With r2SCAN on HSE06 geometries, we obtain for an interstitial N atom in bixbyite indium sesquioxide (charge 0, spin 1/2, about C1 symmetry, nucleus: In with 5 O at 2.11 to 2.21 Å and 1 N at 2.40 Å, 2.4 Å from the atom with the most spin) (remark: the sign means little, as η is near 1) a quadrupolar coupling constant C_Q of ¹¹⁵In of 96.7 MHz.